Task: estimate the PET-OMat-S+D3(BJ) (machine-learned potential) result for PtHf$_3$S$_2$Se$_6$ (#10) (uniaxially strained by +1% along [010]).
Answer: elastic strain energy 0.852 meV atom⁻¹ and uniaxial stress (+ tensile, − compressive) 1.198 GPa

Q: What does DFT-PBEsol give for SnPdU (#191)?
A: The bulk modulus B is 120 GPa.

Task: estimate the PET-OMat-S (machine-learned potential) result for BiLaRb$_2$S$_4$ (#10) (at 1 GPa).
Answer: bulk modulus B 42 GPa

Task: estimate the hybrid DFT (HSE06) result for Cu$_5$Pt$_4$Co$_3$ (#156) (at the lattice parameters of Co$_3$Ag$_4$Cu$_5$) (remark: doubtful: the cell isn't fully relaxed).
Answer: theoretical bandgap 0.00 eV